Calculations on thermal ALD of HfSi on Si-terminated HfSi(210) (axes b < c < a) from Hf(CH3)2Cp2, then SiCl4, then H2 (doses: 10 Pa for 2 s then 100 Pa for 10 s then 100 Pa for 10 s, with 5 s purges) with a mean-field microkinetic model on optB88-vdW//rev-vdW-DF2 (worse than guessing on published processes) (remark: this model missed its lab check; the model has no sink for the precursor's carbon, so any that stays limits growth; some by-products' volatility is assumed; no growth of HfSi, with solid HfC favoured; that may be false, as this functional puts deposition too far uphill) yield a net growth per cycle (GPC) of Hf at 100 °C of 0.00 atoms/nm², a net growth per cycle (GPC) of Si at 100 °C of 0.00 atoms/nm², a net growth per cycle (GPC) of Hf at 200 °C of 0.00 atoms/nm² and a net growth per cycle (GPC) of Si at 200 °C of 0.0091 atoms/nm².